We ran rev-vdW-DF2 on the band of the C-H stretch of CH bonded to two C and Ru (the higher in wavenumber of 2 such; one mode per cell) at the reacting site after the step Ru(chd)(CO)3 → Ru(chd)(CO)2* + CO (chd = 1,3-cyclohexadiene) on α-cristobalite SiO2(101) with a single-silanol density of 4.9 nm⁻² (cell area 1.6 nm²) (remark: the product may have lower forms) and found that its mean internuclear distance r of the bonds taking part in the stretch is 1.093 Å.